Formula	Space group	Case	lab value	Method	Result
Tl₂YbSr₂H₂	I4/mmm, tetragonal	-	-	DFT (r2SCAN)	density 7.38 g/cm³; energy above competing phases 14 meV/atom; cohesive energy 2.65 eV/atom; states at Fermi level 0.38 per eV per atom
Al₂TcLi	Fm-3m, cubic	-	-	DFT (r2SCAN)	density 4.77 g/cm³; cohesive energy 4.03 eV/atom; states at Fermi level 0.368 per eV per atom
monazite-type LaAsO4	P21/c	-	-	DFT (r2SCAN)	density 5.53 g/cm³; energy above competing phases -186 meV/atom; cohesive energy 5.64 eV/atom
cubic bismuth trifluoride	-	-	density 8.3 g/cm³ (cubic, 298 K); BiF3 (phase not stated): cohesive energy 3.47 eV per atom (heats of formation)	DFT (r2SCAN)	density 9.49 g/cm³; energy above competing phases 224 meV/atom; cohesive energy 3.62 eV/atom
AgBiP2S6	P21	-	-	DFT (r2SCAN)	density 4.21 g/cm³; energy above competing phases 17 meV/atom; cohesive energy 3.29 eV/atom
ThAgTeF₃	R3m, rhombohedral	-	-	DFT (r2SCAN)	density 6.22 g/cm³; cohesive energy 5.02 eV/atom
HgBaGe₂Se₆	P1, triclinic	-	-	DFT (r2SCAN)	density 5.54 g/cm³; energy above competing phases 14 meV/atom; cohesive energy 3.30 eV/atom
Li2Si	R-3m	-	Li2Si (C2/m): density 1.364 g/cm³	DFT (r2SCAN)	density 1.38 g/cm³; energy above competing phases 35 meV/atom; cohesive energy 2.84 eV/atom; states at Fermi level 0.17 per eV per atom
lead metagermanate	R-3, rhombohedral	-	PbGeO3 (phase not stated): density 6.54 g/cm³ (single crystal)	rev-vdW-DF2	density 6.99 g/cm³; energy above competing phases -5 meV/atom
Na2LiAlF6	I4122	-	-	r²SCAN+rVV10	density 2.82 g/cm³; cohesive energy 4.73 eV/atom
OsPdP₂Se₂	P2₁, monoclinic	-	-	DFT-PBEsol	density 8.58 g/cm³
InPd₂K	Pnma, orthorhombic	spin-unpolarized	-	DFT (r2SCAN)	density 6.48 g/cm³; cohesive energy 3.13 eV/atom; states at Fermi level 0.197 per eV per atom